{"formula": "MoCl3", "sg": "Pm-3m, no. 221", "case": "at 1 GPa", "xc": "DFT-PBEsol", "refractive index at 193 nm": 1.259}
{"formula": "Ta5AgIn4", "sg": "P4/mmm, no. 123", "case": "at 16 GPa", "xc": "DFT-PBEsol", "refractive index at 193 nm": 2.013}
{"formula": "Sr2AgO2I", "sg": "R-3m, no. 166", "xc": "DFT-PBEsol", "refractive index at 193 nm": 2.340, "extinction coefficient at 193 nm": 1.245, "long-wavelength refractive index (mean over directions)": 2.069, "birefringence (extraordinary less ordinary index)": -0.017}
{"formula": "Cd5Se4Te", "sg": "I4/mmm, no. 139", "xc": "TASK", "remark": "doubtful", "refractive index at 193 nm": 1.441}